First-principles data

Compound & System & Method & Remark & Segregation energy relative to a substitutional site in bulk Mo (negative = favorable segregation) [eV] \\
\hline
Ge at the Mo Σ3 (112) symmetric tilt GB with [1-10] tilt axis (bcc) & Mo-site substitution, d = 1.4 Å from the GB plane, GB area per solute 0.73 nm² & DFT-r2SCAN & this method missed its lab check & -0.26 \\